First-principles data

Compound	Symmetry	Functional	Remark	Enthalpy of mixing ΔH_mix from the Pmm2 end members TiTaNi₂Al₄ and TiTaNi₂Si₄ [meV atom⁻¹]
TiTaNi₂Al₂Si₂	Pmm2, orthorhombic	optB86b-vdW	doubtful: the cell and its end members may not have kept one structure	24.06